Simulation summary

HISS predicts that P_Si close to the HfO2–Si(001) interface (0.4 Å into the Si from interface 1, the upper (001) face of Si against HfO2) (remark: one site in one model; one charge is only metastable; includes a wider rearrangement of the stack; the same calculation in HSE06 missed its lab check) has an E_t − E_v (+1/0), Si of 2.22 eV. DFT (r2SCAN) gives H_i near the interfaces of the Hf0.5Zr0.5O2/SiO2/Si(001) stack (1.3 Å into the amorphous SiO2 from interface 1, the upper (001) face of Si against SiO2, bonded to 1 Si at charge +1, bonded to 1 Si at charge -1) (remark: one site in one model; its rebonding leaves an atom further out short of a bond; not converged with the cell's size; its depth differs with its charge; the same calculation in HSE06 missed its lab check) an E_t − E_v (0/-1), Si of 0.36 eV. HISS gives an O vacancy near the interface of HfO2/SiO2 on Si(001) (1.7 Å into the amorphous SiO2 from interface 3, the second interface of SiO2 with HfO2, at a site bonded to 2 Si) (remark: one site in one model; one charge is only metastable; the same calculation in HSE06 missed its lab check) an E_t − E_v (+1/0), Si of -0.72 eV. DFT (r2SCAN) gives W on Si's site near the interface of SiO2 on Si(001) (model 3) (1.4 Å into the amorphous SiO2 from interface 2, at a site bonded to 4 O) (remark: one site in one model; one charge is only metastable; the same calculation in HSE06 missed its lab check) an E_t − E_v (+1/0), Si of -0.05 eV. hybrid DFT (HSE06) gives N_Si close to the Si4O5N2–Si(001) interface (3.9 Å into the Si from interface 1) (remark: one site in one model; this method missed its lab check) an E_t − E_v (+1/0), Si of 0.18 eV and an E_t − E_v (0/-1), Si of 0.92 eV. hybrid DFT (HSE06) predicts that the V_N + 2H defect close to the Si2N2O/Si(001) interface (0.2 Å into the Si from interface 1) (remark: one site in one model; one charge is only metastable; the passivant doesn't stay bonded at the defect; the defect moves or rebonds away from this site; this method missed its lab check) has an E_t − E_v (+3/+1), Si of -0.48 eV and an E_t − E_v (+2/+1), Si of -1.01 eV. DFT (r2SCAN) predicts that H_i near the interfaces of the ZrO2/SiO2/Si(001) stack (1.6 Å into the amorphous ZrO2 from interface 3, the second interface of SiO2 with ZrO2, bonded to 1 O at charge +1, bonded to 2 Zr at charge -1) (remark: one site in one model; the glass itself may hold the carrier; its depth differs with its charge; the same calculation in HSE06 missed its lab check) has an E_t − E_v (+1/-1), Si of 0.34 eV.